Simulation summary

We ran PET-OMat-S (machine-learned potential) on orthorhombic VHfTa2Si2 (space group Amm2, #38) (at 6 GPa) and found that its cell volume per atom is 16 Å³ per atom. When In5As3Sb2 (space group I-4m2) (-2.4% biaxial strain in the (001) plane) is calculated with DFT-PBEsol, the cell volume per atom is 30 Å³ per atom. When chalcopyrite CdSiAs2 (space group I-42d) is calculated with PET-OMat-S+D3(BJ) (machine-learned potential), the cell volume per atom is 24 Å³ per atom. When tetragonal Hf2GeSiO8 (space group I-4, #82) (+1.5% biaxial strain in the (110) plane) is calculated with DFT-PBE, the cell volume per atom is 10 Å³ per atom.